| Formula | System | Method | Remark | Result |
|---|---|---|---|---|
| abstraction reaction SiH2Cl2 + GeH3 → SiH2Cl + GeH3Cl in the gas phase | - | ωB97M-V//ωB97X-D3(BJ) | - | reaction enthalpy at 298 K 60.5 kJ/mol; Gibbs energy of reaction at 100 °C and 1 bar 56.9 kJ/mol; Gibbs energy of reaction at 200 °C and 1 bar 56.0 kJ/mol; Gibbs energy of reaction at 300 °C and 1 bar 55.1 kJ/mol; Gibbs energy of reaction at 400 °C and 1 bar 54.1 kJ/mol |
| metathesis reaction RhF6 + GeH4 → RhHF5 + GeH3F in the gas phase | - | PBE0-D3(BJ)//ωB97X-D3(BJ) | not checked against measurements; a species has a lower, rearranged form | reaction enthalpy at 298 K -106.0 kJ/mol |
| the gas-phase ligand exchange PtHF5 + BH3 → PtH2F4 + BH2F | - | CCSD(T)//ωB97X-D3(BJ) | not checked against measurements; a large T1 diagnostic; a species has a lower, rearranged form; strong spin-orbit coupling is left out | reaction enthalpy at 298 K -656.6 kJ/mol |
| gas-phase protolysis Sc(acac)3 + HCl → Sc(acac)2Cl + Hacac | Hacac: acetylacetone (enol), acac: acetylacetonate | PW6B95-D3(BJ)//ωB97X-D3(BJ) | the same calculation in ωB97M-V missed its lab check on transition metals' reaction enthalpies | reaction enthalpy at 298 K 25.4 kJ/mol |
| metathesis reaction Rh(CH3)Cl2 + Al(CH3)3 → Rh(CH3)2Cl + Al(CH3)2Cl in the gas phase | - | PBE0-D3(BJ)//ωB97X-D3(BJ) | not checked against measurements | reaction enthalpy at 298 K -103.3 kJ/mol |
| the gas-phase oxidative addition Rh(CH2CHCH2)(CO)2 + GeH4 → RhH(CH2CHCH2)(GeH3)(CO)2 | - | r2SCAN-D4//ωB97X-D3(BJ) | the same calculation in ωB97M-V missed its lab check on transition metals' reaction enthalpies; a species has a lower, rearranged form | reaction enthalpy at 298 K -25.4 kJ/mol |
| metathesis reaction TiH2Cl2 + SiH4 → TiH3Cl + SiH3Cl in the gas phase | - | r2SCAN-D4//ωB97X-D3(BJ) | not checked against measurements | reaction enthalpy at 298 K 130.9 kJ/mol |
| metathesis reaction Sn(CH3)3Cl + Al(CH3)3 → Sn(CH3)4 + Al(CH3)2Cl in the gas phase | - | r2SCAN-D4//ωB97X-D3(BJ) | not checked against measurements | reaction enthalpy at 298 K -42.2 kJ/mol |
| the gas-phase silylation ScCp2Cl + Si2H6 → Sc(SiH3)Cp2 + SiH3Cl | - | ωB97M-V//ωB97X-D3(BJ) | not checked against measurements | reaction enthalpy at 298 K 104.8 kJ/mol; Gibbs energy of reaction at 100 °C and 1 bar 105.1 kJ/mol; Gibbs energy of reaction at 200 °C and 1 bar 105.9 kJ/mol; Gibbs energy of reaction at 300 °C and 1 bar 106.7 kJ/mol; Gibbs energy of reaction at 400 °C and 1 bar 107.7 kJ/mol |
| abstraction reaction ZrF4 + GeH3 → ZrF3 + GeH3F in the gas phase | - | CCSD(T)//ωB97X-D3(BJ) | the same calculation in ωB97M-V missed its lab check on transition metals' reaction enthalpies | reaction enthalpy at 298 K 123.5 kJ/mol |
| vapor-phase conversion of Pt(CH3)2(CO)2 into PtH(CH3)2Br(CO)2 via HBr oxidative addition | - | ωB97M-V//ωB97X-D3(BJ) | this method missed its lab check on transition metals' reaction enthalpies; the path may end in a higher isomer of the product | reaction enthalpy at 298 K -3.9 kJ/mol; Gibbs energy of reaction at 100 °C and 1 bar 50.9 kJ/mol; Gibbs energy of reaction at 200 °C and 1 bar 66.0 kJ/mol; Gibbs energy of reaction at 300 °C and 1 bar 81.2 kJ/mol; Gibbs energy of reaction at 400 °C and 1 bar 96.3 kJ/mol |
| gas-phase conversion of SiHCl3 to SiHBrCl2 via protonolysis by HBr with release of HCl | - | r2SCAN-D4//ωB97X-D3(BJ) | - | reaction enthalpy at 298 K 7.3 kJ/mol |
| metathesis reaction RuHCl3 + SiH4 → RuH2Cl2 + SiH3Cl in the gas phase | - | PBE0-D3(BJ)//ωB97X-D3(BJ) | not checked against measurements; a ground state's spin is unsure | reaction enthalpy at 298 K -84.9 kJ/mol |
| gas-phase reaction Mo(N(CH3)2)4 + SiH(NH2)3 → MoH(N(CH3)2)3 + Si(NH2)3(N(CH3)2) | second reactant: a molecular model of a hydride on nitride; surface modeled: silicon nitride | ωB97M-V//ωB97X-D3(BJ) | not checked against measurements | reaction enthalpy at 298 K 6.3 kJ/mol; Gibbs energy of reaction at 100 °C and 1 bar -6.1 kJ/mol; Gibbs energy of reaction at 200 °C and 1 bar -9.4 kJ/mol; Gibbs energy of reaction at 300 °C and 1 bar -12.7 kJ/mol; Gibbs energy of reaction at 400 °C and 1 bar -16.0 kJ/mol |
| the gas-phase ligand exchange ZrCl4 + Ga(CH3)3 → Zr(CH3)Cl3 + Ga(CH3)2Cl | - | ωB97M-V//ωB97X-D3(BJ) | not checked against measurements | reaction enthalpy at 298 K 33.0 kJ/mol; Gibbs energy of reaction at 100 °C and 1 bar 25.7 kJ/mol; Gibbs energy of reaction at 200 °C and 1 bar 23.2 kJ/mol; Gibbs energy of reaction at 300 °C and 1 bar 20.7 kJ/mol; Gibbs energy of reaction at 400 °C and 1 bar 18.1 kJ/mol |
| gas-phase abstraction Ru(cymene)(chd) + OH → Ru(cyclo[CH2CHCHCHCHCH])(cymene) + H2O | chd: 1,3-cyclohexadiene, cymene: p-cymene | PBE0-D3(BJ)//ωB97X-D3(BJ) | the same calculation in ωB97M-V missed its lab check on transition metals' reaction enthalpies | reaction enthalpy at 298 K -129.8 kJ/mol |
| the gas-phase ligand exchange Ta(CH3)3Cl2 + AlCl3 → Ta(CH3)2Cl3 + Al(CH3)Cl2 | - | PW6B95-D3(BJ)//ωB97X-D3(BJ) | not checked against measurements | reaction enthalpy at 298 K -19.7 kJ/mol |
| gas-phase reaction Pt(CH3)2(cod) + SiH2Cl2 → Pt(SiHCl2)(CH3)(cod) + CH4 | cod: 1,5-cyclooctadiene | ωB97M-V//ωB97X-D3(BJ) | not checked against measurements | reaction enthalpy at 298 K -130.5 kJ/mol; Gibbs energy of reaction at 100 °C and 1 bar -120.9 kJ/mol; Gibbs energy of reaction at 200 °C and 1 bar -117.4 kJ/mol; Gibbs energy of reaction at 300 °C and 1 bar -113.8 kJ/mol; Gibbs energy of reaction at 400 °C and 1 bar -109.9 kJ/mol |
| the gas-phase protolysis Al(CH3CH(CH3)O)(CH3)2 + PH3 → Al(CH3)2(PH2) + CH3CH(CH3)OH | - | PBE0-D3(BJ)//ωB97X-D3(BJ) | - | reaction enthalpy at 298 K 84.2 kJ/mol |
| ligand-exchange reaction (COD)Pt(CH3)2 + BCl3 → (COD)Pt(CH3)Cl + BCl2CH3 in the gas phase | cod: 1,5-cyclooctadiene | ωB97M-V//ωB97X-D3(BJ) | not checked against measurements | reaction enthalpy at 298 K -62.2 kJ/mol; Gibbs energy of reaction at 100 °C and 1 bar -68.8 kJ/mol; Gibbs energy of reaction at 200 °C and 1 bar -70.0 kJ/mol; Gibbs energy of reaction at 300 °C and 1 bar -71.0 kJ/mol; Gibbs energy of reaction at 400 °C and 1 bar -71.9 kJ/mol |
| vapor-phase conversion of Rh(CH2CHCH2)(CO) into Rh(CH2CHCH2)(NH2)2(CO) via N2H4 oxidative addition | - | r2SCAN-D4//ωB97X-D3(BJ) | the same calculation in ωB97M-V missed its lab check on transition metals' reaction enthalpies; a species has a lower, rearranged form | reaction enthalpy at 298 K -146.6 kJ/mol |
| gas-phase oxidative addition Rh(EtCp) + HBr → RhH(EtCp)Br | - | ωB97M-V//ωB97X-D3(BJ) | this method missed its lab check on transition metals' reaction enthalpies | reaction enthalpy at 298 K -209.2 kJ/mol; Gibbs energy of reaction at 100 °C and 1 bar -148.1 kJ/mol; Gibbs energy of reaction at 200 °C and 1 bar -131.2 kJ/mol; Gibbs energy of reaction at 300 °C and 1 bar -114.3 kJ/mol; Gibbs energy of reaction at 400 °C and 1 bar -97.5 kJ/mol |
| vapor-phase conversion of IrCl(CO)3 into IrH(SiHCl2)Cl(CO)3 via SiH2Cl2 oxidative addition | - | r2SCAN-D4//ωB97X-D3(BJ) | the same calculation in ωB97M-V missed its lab check on transition metals' reaction enthalpies | reaction enthalpy at 298 K -67.4 kJ/mol |
| the gas-phase oxidative addition Rh(EtCp)(CO) + CH4 → RhH(EtCp)(CH3)(CO) | - | PW6B95-D3(BJ)//ωB97X-D3(BJ) | the same calculation in ωB97M-V missed its lab check on transition metals' reaction enthalpies | reaction enthalpy at 298 K -58.4 kJ/mol |